Within PBEsol, zinc-blende Sn0.5Ge0.5 (110) (H-passivated thin film, t = 10.8 Å) is found to have a film thickness t between the outermost non-hydrogen atom centers of 8.556 Å and a minimum interatomic distance excluding H atoms of 2.621 Å.
Within PBE, the (010) surface of SiGe (Pmm2) (21.8 Å film, hydrogen-capped) is found to have a film thickness t between the outermost non-hydrogen atom centers of 19.83 Å and a minimum interatomic distance excluding H atoms of 2.361 Å.
Within PBEsol, 4H-SiC (10-10) (P63mc, No. 186) (H-passivated thin film, t = 10.7 Å) is found to have a film thickness t between the outermost non-hydrogen atom centers of 9.740 Å and a minimum interatomic distance excluding H atoms of 1.874 Å.
diamond cubic Si (111) (H-passivated thin film, t = 12.6 Å) was studied in PBEsol, where its film thickness t between the outermost non-hydrogen atom centers equals 10.14 Å and its minimum interatomic distance excluding H atoms equals 2.346 Å.